DFT results

Within r2SCAN+rVV10, a free-standing (001) slab of monoclinic (P21/c) HfO₂ with 8 cation layers (in-plane lattice: relaxed, reference area: as cut, surfaces: bare) (remark: not checked against measurements) is found to have a surface energy per unit area (mean of both faces) of 1.89 J/m2, a relative energy with the bulk monoclinic (P21/c) phase set to zero of 388.7 meV per cation and an absolute value of the vacuum-level discontinuity across the film of 0.00 eV.
The band of the rock of CH3 bonded to N (the higher in wavenumber of 2 such; 3 modes per cell) at the reacting site after the step O-H* + Hf(NEtMe)4 → O-Hf(NEtMe)3* + HNEtMe on Ge(100)-(2×1), with one OH and one H on each dimer, and every OH on the same side of the row (1.3 nm² cell) was studied in DFT (PBEsol) (remark: not checked against measurements; the product may have lower forms), where its out-of-plane IR intensity per cell equals 7.7 km/mol.
Within r2SCAN+rVV10, one iridium atom on a free-standing graphene sheet with a four-atom vacancy (a carbon atom and its three bonded neighbours removed) (at the site where it adsorbs) (remark: this method missed its lab check) is found to have a vertical distance from the sheet midplane of 0.00 Å.
Co-doped tetragonal (P42/nmc) ZrO₂ with Co on 6.25% of cation sites and compensating vacancies on 3.12% of O sites (fully relaxed Zr₃₀Co₂O₆₂ supercell, one special quasi-random structure) was studied in DFT (PBEsol) (remark: not checked against measurements), where its calculated E_gap (counting any defect levels) equals 0.98 eV.
Within CCSD(T)//ωB97X-D3(BJ), dissociative electron ionisation of an isolated MoO(OH) molecule giving neutral Mo(OH), O⁺ and 2 outgoing electrons (remark: not checked against measurements; a large triples correction) is found to have a minimum energy thermochemically required for the reaction at 0 K of 20.28 eV.
Within r2SCAN + T-matrix and Boltzmann transport, Hf on Sn's site in rutile SnO2 in P42/mnm (neutral, 1e20 defects/cm³) (remark: this method missed its lab check) is found to have an average inverse relaxation time for phonon-defect scattering at 1.5 THz (mass term only) of 0.26 ns⁻¹, an average inverse relaxation time for phonon-defect scattering at 2 THz (mass term only) of 1.1 ns⁻¹, an average inverse relaxation time for phonon-defect scattering at 3 THz (mass term only) of 16 ns⁻¹, an average inverse relaxation time for phonon-defect scattering at 4 THz (mass term only) of 16 ns⁻¹, an average inverse relaxation time for phonon-defect scattering at 6 THz (mass term only) of 13 ns⁻¹ and an average inverse relaxation time for phonon-defect scattering at 8 THz (mass term only) of 10 ns⁻¹.
An H atom (no metal; nearest O at 2.28 and 2.31 Å) with the most spin in its sphere at interstitial H (charge 0; as unbonded H; nearest metals Ga at 2.4 Å, Ga at 2.4 Å, Ga at 2.5 Å, Ga at 2.7 Å and Ga at 3.0 Å) in amorphous Ga2O3 was studied in HSE06 on r2SCAN geometries (remark: a learned potential made the glass; this form is never the stable one in HSE06), where its one-third of the trace of the ¹H hyperfine tensor equals 1317 MHz, its ¹H hyperfine interaction along the principal axis of weakest coupling equals 1311 MHz, its principal value of A(¹H) with the second-largest magnitude equals 1319 MHz and its largest-magnitude eigenvalue of the ¹H hyperfine matrix equals 1323 MHz.
Within transition-state theory on HSE06-D3(BJ)//r2SCAN+rVV10, trimethylaluminium adsorbed on a full inhibitor layer of (dimethylamino)trimethylsilane (bound by SiMe3(NMe2) + H* → SiC3H9* + C2H7N; 2.7 per nm²) on a-Al₂O₃ with a surface OH coverage of 7.2 per nm² (simulation cell cross-section 1.11 nm²) (remark: not checked against measurements; one patch of a glass that a learned potential made; the slab has a lower form; with estimated vibrations) is found to have an Arrhenius desorption activation energy of the intact molecule at 250 °C of 0.82 eV, a log10 of the first-order rate constant for molecular desorption in s⁻¹ at 150 °C of 9.8, a log10 of the first-order rate constant for molecular desorption in s⁻¹ at 250 °C of 11.7 and a log10 of the first-order rate constant for molecular desorption in s⁻¹ at 350 °C of 12.9.
an unsupported (0001) nanosheet of 2 cation layers taken from the wurtzite polymorph of GaN (P6_3mc) (2×2 supercell, 3 F⁻ adsorbed on the positive surface and as many H⁺ on the negative surface per 35 Å² cell) was studied in r2SCAN on r2SCAN+rVV10 geometries (remark: not checked against measurements), where its surface energy per unit area (mean of both faces, relative to the crystal and free HF at 0 K) equals 0.08 J/m2 and its energy relative to bulk wurtzite (P63mc) and isolated HF at 0 K equals 41.7 meV per cation.
Within r2SCAN+rVV10//rev-vdW-DF2, the reaction CH3NC* → CH2NC* + H* on W(110) (remark: the same calculation in rev-vdW-DF2 missed its lab check) is found to have an ETS − EIS, with the adsorbed reactant as initial state of 0.97 eV.
Within PBEsol on r2SCAN geometries, substitutional Au on the Ti site in Ti₅Si₃ in P6₃/mcm, no. 193 (lowest of the nonequivalent sites, elemental-reference or zero-vacancy-energy bounds for the rich limits, equilibrium with other compounds disregarded) (remark: not checked against measurements) is found to have a heat of solution of bulk gold at the Ti-rich limit of 1.22 eV and a heat of solution of bulk gold at the Si-rich limit of -0.12 eV.
Within harmonic transition-state theory on rev-vdW-DF2, splitting of Al(CH₃)F* into AlF* + CH₃* on the mixed aluminum/rhodium-terminated RhAl(110) surface (remark: this method missed its lab check on barriers) is found to have a log₁₀ of the forward rate constant kf (s⁻¹) at 200 °C of 5.2, a log₁₀ of the forward rate constant kf (s⁻¹) at 300 °C of 6.5, a log₁₀ of the forward rate constant kf (s⁻¹) at 400 °C of 7.4 and a 300 °C reverse rate constant per site at unit coverages, log10(k/s⁻¹) of 8.2.
Within HSE06 hybrid DFT, Sb on Zn's site in ZnTe in F-43m (remark: spin-orbit coupling matters here, and is left out; a charge may not be stable) is found to have a (2+/+) defect level above the top of the valence band of 0.09 eV, a (2+/+) defect level below the bottom of the conduction band of 2.23 eV, a (−/2−) defect level above the top of the valence band of 2.24 eV and a (−/2−) defect level below the bottom of the conduction band of 0.09 eV.
Within RPBE//rev-vdW-DF2, the loss of one H atom from adsorbed CH₃CCHN(CH₃)CH₃ to the Al/Ni-terminated NiAl(110) surface, leaving CH₃CCN(CH₃)CH₃* and H* is found to have an ETS − EIS, with the adsorbed reactant as initial state of 0.69 eV.
Within rev-vdW-DF2, the reaction Pt(MeCp)(CH3)3* + O* → Pt(MeCp)(CH2)(CH3)2* + OH* on Pt(111) (remark: this method missed its lab check) is found to have an activation energy relative to the separately adsorbed reactants of 1.38 eV.
A surface Ir atom (bonded to 9 Ir, and to I of the adsorbate; level with the adsorbate-free surface's top heavy atom; one of 6 alike) beside reacted TiI4 (split into I2Ti (on Ir) and 2 × I (on Ir)) on adsorbate-free Ir (111) facet (areal coverage of 0.98 per square nanometer) was studied in PBEsol ΔSCF on r2SCAN+rVV10 geometries (remark: its lab check passed, but had no case like this; other products may be lower), where its Ir 4f7/2 BE (vs. EF, one-point calibration to experiment) equals 60.46 eV and its Ir 4f7/2 CLS relative to the substrate component equals -0.35 eV.
the Si₃H₈* → SiH₃SiHSiH₃* + H* step on the Si-terminated RhSi(011) slab (MnP prototype, axes b < a < c) was studied in harmonic transition-state theory on RPBE//rev-vdW-DF2 (remark: it probably has a faster way to split), where its log10 of the fraction of gas-phase collisions with the surface that lead to reaction at 300 °C equals -10.2.
Within DD-r2SCAN, interstitial Ge in diamond cubic Si (net magnetization 1 μB (q = +1), 0 μB (q = 0), metastable geometry for q = +1) (remark: one charge is never the lowest (negative U); one vibration describes it poorly; such barriers missed their lab check, and real ones can be far lower) is found to have a Marcus-theory energy barrier to electron capture, initial charge +1 of 0.23 eV and a hole capture barrier from Marcus theory (initial charge state 0) of 0.00 eV.
a free-standing (110) film of 16 cation layers cut from rock salt (Fm-3m) AlN (bare) was studied in r2SCAN+rVV10 (remark: not checked against measurements), where its surface energy per unit area (mean of both faces) equals 3.82 J/m2, its energy above the bulk wurtzite phase (P63mc) equals 631.1 meV per cation, its energy of the crystal that it was cut from relative to the bulk wurtzite (P63mc) phase equals 289.1 meV per cation and its absolute value of the vacuum-level discontinuity across the film equals 0.00 eV.
Within ωB97M-V, the gas-phase reaction AlH2(hfac) → Al(hfac) + H2 (hfac: hexafluoroacetylacetonate) (remark: this method missed its lab check on main-group barriers; the program warned about an electronic state) is found to have an enthalpy barrier at 298 K for one step of 324.4 kJ/mol and an Eyring activation entropy at 298 K and 1 bar (single step) of 6 J/(mol K).
a ferroelectric o-phase (Pca21) ZrO₂ (001) layer between two grounded W (110) contacts (ferroelectric thickness 6 cation layers, mismatch strain applied to the bcc W metal, abrupt junctions, one domain, P referred to centrosymmetric cubic fluorite) was studied in r2SCAN+rVV10 (remark: not checked against measurements; the film is so thin that its interfaces distort its middle), where its through-thickness electric field in the film (positive along P, negative against it) equals 1.2 MV/cm.
Gd-doped tetragonal (P42/nmc) HfO₂ with Gd on 12.5% of cation sites and compensating vacancies on 3.12% of O sites (coherent with the (001) plane of the polar phase at -2% biaxial strain, in its own most stable orientation, one SQS supercell (Hf₂₈Gd₄O₆₂)) was studied in DFT (PBEsol) (remark: not checked against measurements; the tetragonal cell is distorted, and is tetragonal only on average), where its min(apc, bpc, cpc) equals 4.962 Å, its intermediate axis length of the pseudocubic unit cell equals 5.145 Å and its longest edge of the pseudocubic cell equals 5.172 Å.
Within PBEsol on HSE06 geometries, a pair made of interstitial F and substitutional Si on the Ga site in ZnGaInO₄ in P2/m, no. 10 (Ga and Zn ordered in rows, charge +1, spin 1/2, about C1 symmetry, nucleus: In with 6 O at 2.15 to 2.25 Å, 4.93 Å from the atom with the most spin) (remark: a lower, rearranged state exists) is found to have a ¹¹⁵In nuclear quadrupole coupling constant of 189 MHz and a spin-up minus spin-down electron count in the atom's Voronoi cell of -0.001 electrons.
Au3In in Pmmn (with the a axis shorter than b) was studied in RPBE + Boltzmann transport (remark: the same calculation in r2SCAN missed its lab check), where its electron mean free path λ along a at 295 K, from the ρλ product and the phonon-limited resistivity equals 7.54 nm, its electron mean free path in the b direction at 295 K, as the ρλ product over the electron-phonon resistivity equals 6.57 nm, its phonon-limited electron mean free path at 295 K along the c axis, calculated as ρλ divided by the phonon-limited resistivity equals 7.41 nm, its electron mean free path along [100], weighted by contribution to the current, at 295 K equals 7.92 nm, its current-weighted electron mean free path along the b axis at 295 K equals 7.01 nm and its λe along c (current-weighted, T = 295 K) equals 7.77 nm.
Within LAK with a full core hole on r2SCAN geometries, an O atom (neighbours In at 2.06 Å (which has 5 O), In at 2.08 Å (6 O), In at 2.14 Å (6 O)) in non-crystalline In-Ga oxide of metal composition In:Ga = 1:1 (undefected host, quenched structure no. 4, broadening width 1 eV, energies corrected to reproduce the experimental peak in ZnO) (remark: such values missed their lab check; a learned potential made the glass) is found to have an O K-edge onset energy (σ = 0.25 Mb) of 531.40 eV, an O K-edge XAS centroid (528–548 eV) of 538.18 eV, an O K-edge XAS peak position (1st of 4 peaks) of 533.2 eV, an O K-edge photoabsorption peak location (no. 2 of 4) of 535.9 eV, an E_peak (O K-edge absorption, peak 3 of 4) of 538.4 eV and a 4th peak energy in O K-XANES (of 4 peaks) of 546.0 eV.
Ru_6/RuAl(110) (clean surface) (energetically preferred flat adsorption geometry) was studied in DFT (PBEsol), where its minimum intra-cluster Ru-Ru bond length equals 2.35 Å, its d_min to surface Ru equals 2.42 Å, its Bader charge transfer from the cluster to the support (positive when the cluster loses electrons) equals -1.98 e, its net Hirshfeld spin moment of the cluster equals 0.0 μ_B and its E_adh (vs. isolated cluster at its as-adsorbed geometry, positive if bound) equals 18.85 eV.
the aqueous cleavage of the Hf-O bond of HfF3-OSi(OH)3 (a cluster model of a silicate of Hf) by water (microsolvated by 3 additional waters, hydrolysis in pure water) was studied in PBE0-D3(BJ)/SMD//B3LYP-D4 (remark: this method missed its lab check; includes the metal's uptake of water; the metal may hold too few waters; forms with a further bridge, which can be much lower, were left out), where its G_rel of the reactant complex (RC) at 25 °C, with the infinitely separated reactants set to zero equals -78.5 kJ/mol and its Gibbs free energy change from the separated reactants to the product complex at 25 °C equals -51.4 kJ/mol.
Within HSE06 hybrid DFT, a regular Si-Si bond with added H near the interface of SiO2 on Si(001) (0.2 Å into the amorphous SiO2 from interface 2) (remark: one site in one model; a metastable level; the passivant doesn't stay bonded at the defect; the defect moves or rebonds away from this site; this method missed its lab check) is found to have an Et − Ev (+1/0), Si of 0.82 eV and an Et − Ev (0/-1), Si of 0.80 eV.
A free-standing 1.78 nm thick (0001) film of Co in P63/mmc (9 atomic layers, 300 K, current along [11-20]) was studied in r2SCAN on rescaled PBEsol geometries (remark: not checked against measurements), where its ballistic conductance normalised to width equals 25.3 G₀/nm, its area-specific ballistic conductance G_bal/A equals 1.09 ×10¹⁵ S/m², its ballistic conductance per unit area normalised by its bulk value equals 1.03, its CRTA conductivity divided by the bulk value at identical τ equals 1.07 and its majority-spin fraction of the ballistic conductance equals 51 %.
C_O+F near the a-SiO₂/a-InGaZnO₄ interface (model 2) (4.0 Å deep in a-InGaZnO₄, measured from interface 1) was studied in HSE06 hybrid DFT (remark: one site in one model; includes a wider rearrangement of the stack; an unsure charge correction; not checked against measurements), where its passivation reaction energy referenced to F₂ molecules, with the Fermi level at mid-gap of amorphous InGaZnO₄ (negative = exothermic) equals -2.95 eV and its reaction energy of passivation by HF with release of 1/2 H₂, Fermi level at midgap of amorphous InGaZnO₄ (negative = exothermic) equals -0.04 eV.
Within TASK, an O vacancy near the interface between amorphous HfO₂ and monolayer WSe₂, HfO₂ on top (site in the amorphous HfO₂ film, 3.5 Å off interface 2, CN = 4 (Hf)) (remark: one site in one model; not converged with the cell's size; a lower structure may be missing; the same calculation in HSE06 missed its lab check) is found to have an effective U for charge state +1 of -0.65 eV.
a free-standing (001) film of 6 cation layers cut from tetragonal (P42/nmc) ZrO2 (indexed on a 3.6 × 3.6 × 5.2 Å cell, with 2 NH3 taken up on each face per 26 Å² cell) was studied in r2SCAN+rVV10 (remark: not checked against measurements; it may have no barrier to the lower form; sensitive to the arrangement of H; only metastable; the k-mesh can miss a band edge), where its mean electron affinity χ of the two faces, referenced to the bulk conduction band minimum equals -0.08 eV.